Computed values

FrInO2 [#122] was studied in r²SCAN, where its nearest-neighbour bond length d(In–O) equals 2.06 Å and its nearest-neighbour bond length d(Fr–O) equals 3.13 Å.